Computed values

When the reaction cyclo[C(CCH3)CCHCHCH]* → cyclo[C(CCH3)CCCHCH]* + H* on Ni/Si-terminated NiSi(111) is calculated with harmonic transition-state theory on rev-vdW-DF2 (remark: this method missed its lab check on barriers), the log10 of the forward rate constant in s⁻¹ (200 °C) is 6.3, the log10 of the forward rate constant in s⁻¹ (300 °C) is 7.5, the log10 of the forward rate constant in s⁻¹ (400 °C) is 8.3 and the log10 of the backward rate constant in s⁻¹ (300 °C, per site at unit coverages) is 2.3.
We ran harmonic transition-state theory on rev-vdW-DF2 on acac ligand detachment from Ru(acac)3* to give Ru(acac)2* + acac* on Ru(0001) with H preadsorbed at 7.5 × 10¹⁴ atoms/cm² (1.59 nm² cell, acac: acetylacetonate) (remark: this method missed its lab check on clean surfaces' barriers; DFT didn't follow the whole path; may be too fast, as any rise to the separated fragments isn't counted) and found that its log10 of the forward rate constant in s⁻¹ (200 °C) is 9.7, its log10 of the forward rate constant in s⁻¹ (300 °C) is 10.2 and its log10 of the forward rate constant in s⁻¹ (400 °C) is 10.6.
When *MoF$_3$ → *MoF$_2$ + *F over Mo(321) is calculated with harmonic transition-state theory on optB88-vdW//rev-vdW-DF2 (remark: the same calculation in rev-vdW-DF2 missed its lab check on barriers), the log10 of the forward rate constant in s⁻¹ (200 °C) is 12.2, the log10 of the forward rate constant in s⁻¹ (300 °C) is 12.4, the log10 of the forward rate constant in s⁻¹ (400 °C) is 12.5 and the log10 of the backward rate constant in s⁻¹ (300 °C, per site at unit coverages) is 6.1.
When decomposition of adsorbed CH$_3$C to adsorbed CH$_3$ and adsorbed atomic carbon on the Rh(211) surface is calculated with harmonic transition-state theory on RPBE//rev-vdW-DF2, the log10 of the forward rate constant in s⁻¹ (200 °C) is -2.0, the log10 of the forward rate constant in s⁻¹ (300 °C) is 0.7, the log10 of the forward rate constant in s⁻¹ (400 °C) is 2.6 and the log10 of the backward rate constant in s⁻¹ (300 °C, per site at unit coverages) is 1.9.
We ran harmonic transition-state theory on RPBE//rev-vdW-DF2 on the reaction TaNF4* + H* → TaNF3* + HF* on N-terminated ε-TaN(10-11) (remark: a lower path, on which other bonds change too, may exist; a much lower path may exist; a reactant or product has no intact minimum) and found that its log10 of the forward rate constant in s⁻¹ (200 °C, per site at unit coverages) is -12.2, its log10 of the forward rate constant in s⁻¹ (300 °C, per site at unit coverages) is -7.7 and its log10 of the forward rate constant in s⁻¹ (400 °C, per site at unit coverages) is -4.6.
When the reaction iPr-dad* → 2 CH3CH(CH3)NCH* on Al/Ni-terminated NiAl(110) (iPr-dad: 1,4-diisopropyl-1,4-diazabutadiene) is calculated with harmonic transition-state theory on RPBE//rev-vdW-DF2, the log10 of the forward rate constant in s⁻¹ (200 °C) is 3.1, the log10 of the forward rate constant in s⁻¹ (300 °C) is 4.8, the log10 of the forward rate constant in s⁻¹ (400 °C) is 6.0, the log10 of the backward rate constant in s⁻¹ (300 °C, per site at unit coverages) is 4.5 and the log10 of the reaction probability per collision from the gas (300 °C) is -15.2.
When the reaction Ir(hfac)(CO)2* → Ir(CF3C(O)CC(CF3)O)(CO)2* + H* on Ir(211) (hfac: hexafluoroacetylacetonate) is calculated with harmonic transition-state theory on RPBE//rev-vdW-DF2, the log10 of the forward rate constant in s⁻¹ (200 °C) is -3.2, the log10 of the forward rate constant in s⁻¹ (300 °C) is -0.2, the log10 of the forward rate constant in s⁻¹ (400 °C) is 1.8, the log10 of the backward rate constant in s⁻¹ (300 °C, per site at unit coverages) is -2.4 and the log10 of the reaction probability per collision from the gas (300 °C) is -4.0.
When the elementary step AlH(CH$_3$)$_2$F* → AlH(CH$_3$)F* + CH$_3$* on Al-terminated γ-phase TiAl(110) is calculated with harmonic transition-state theory on rev-vdW-DF2 (remark: this method missed its lab check on barriers; further bonds break past the saddle), the log10 of the forward rate constant in s⁻¹ (200 °C) is 9.0, the log10 of the forward rate constant in s⁻¹ (300 °C) is 9.4, the log10 of the forward rate constant in s⁻¹ (400 °C) is 9.6 and the log10 of the backward rate constant in s⁻¹ (300 °C, per site at unit coverages) is 8.7.
We ran harmonic transition-state theory on RPBE//rev-vdW-DF2 on the reaction NH2N* → NH2* + N* on Ni(111) and found that its log10 of the forward rate constant in s⁻¹ (200 °C) is 2.5, its log10 of the forward rate constant in s⁻¹ (300 °C) is 4.3, its log10 of the forward rate constant in s⁻¹ (400 °C) is 5.5 and its log10 of the backward rate constant in s⁻¹ (300 °C, per site at unit coverages) is -1.1.
We ran harmonic transition-state theory on RPBE//rev-vdW-DF2 on CH$_2$CHCH$_2$* → CH$_2$CHCH* + H* on Co/Si-terminated CoSi(100) (remark: the barrier may be too low, as DFT didn't follow the whole path) and found that its log10 of the forward rate constant in s⁻¹ (200 °C) is 1.4, its log10 of the forward rate constant in s⁻¹ (300 °C) is 3.6, its log10 of the forward rate constant in s⁻¹ (400 °C) is 5.2 and its log10 of the backward rate constant in s⁻¹ (300 °C, per site at unit coverages) is 8.0.
We ran harmonic transition-state theory on optB88-vdW//rev-vdW-DF2 on H atom transfer from adsorbed CH$_3$CC to the Si-terminated NbSi$_2$(10$\bar{1}$2) surface, leaving CH$_2$CC* (remark: the same calculation in rev-vdW-DF2 missed its lab check on barriers) and found that its log10 of the forward rate constant in s⁻¹ (200 °C) is 1.1, its log10 of the forward rate constant in s⁻¹ (300 °C) is 3.1, its log10 of the forward rate constant in s⁻¹ (400 °C) is 4.6 and its log10 of the backward rate constant in s⁻¹ (300 °C, per site at unit coverages) is 5.4.
We ran harmonic transition-state theory on optB88-vdW//rev-vdW-DF2 on *HCOOH → *CHOH + *O over Co(0001) (remark: the same calculation in rev-vdW-DF2 missed its lab check on barriers; the barrier may be far too high, as the path may not begin at the reactant's lowest pose) and found that its log10 of the forward rate constant in s⁻¹ (200 °C) is 4.0, its log10 of the forward rate constant in s⁻¹ (300 °C) is 5.4, its log10 of the forward rate constant in s⁻¹ (400 °C) is 6.3, its log10 of the backward rate constant in s⁻¹ (300 °C, per site at unit coverages) is 4.6 and its log10 of the reaction probability per collision from the gas (300 °C) is -5.2.
We ran harmonic transition-state theory on optB88-vdW//rev-vdW-DF2 on the reaction ring-C6* → chain-C6* on Al/Sc-terminated Al3Sc(111) (chain-C6: a chain of bare carbon atoms, ring-C6: a ring of bare carbon atoms) (remark: the same calculation in rev-vdW-DF2 missed its lab check on barriers) and found that its log10 of the forward rate constant in s⁻¹ (200 °C) is -0.7, its log10 of the forward rate constant in s⁻¹ (300 °C) is 1.9, its log10 of the forward rate constant in s⁻¹ (400 °C) is 3.7 and its log10 of the backward rate constant in s⁻¹ (300 °C) is 6.6.
When the reaction C2H2* → 2 CH* on Mo/N-terminated β-Mo2N(001) is calculated with harmonic transition-state theory on RPBE//rev-vdW-DF2, the log10 of the forward rate constant in s⁻¹ (200 °C) is -2.1, the log10 of the forward rate constant in s⁻¹ (300 °C) is 0.6, the log10 of the forward rate constant in s⁻¹ (400 °C) is 2.5, the log10 of the backward rate constant in s⁻¹ (300 °C, per site at unit coverages) is -9.2 and the log10 of the reaction probability per collision from the gas (300 °C) is -0.1.
When the Ti(NH)Cl$_3$* + H* → Ti(NH)Cl$_2$* + HCl* step on the (100) surface of TiN with mixed N/Ti termination is calculated with harmonic transition-state theory on rev-vdW-DF2 (remark: this method missed its lab check on barriers; only an estimate, as no saddle converged; a reactant or product has no intact minimum), the log10 of the forward rate constant in s⁻¹ (200 °C, per site at unit coverages) is -14.8, the log10 of the forward rate constant in s⁻¹ (300 °C, per site at unit coverages) is -9.6 and the log10 of the forward rate constant in s⁻¹ (400 °C, per site at unit coverages) is -6.0.
When the reaction Al(CH3)2* + TaCl5* → Al(CH3)2Cl* + TaCl4* on Al-terminated Al3Ta(110) is calculated with harmonic transition-state theory on RPBE//rev-vdW-DF2, the log10 of the forward rate constant in s⁻¹ (200 °C, per site at unit coverages) is 9.1, the log10 of the forward rate constant in s⁻¹ (300 °C, per site at unit coverages) is 9.7 and the log10 of the forward rate constant in s⁻¹ (400 °C, per site at unit coverages) is 10.1.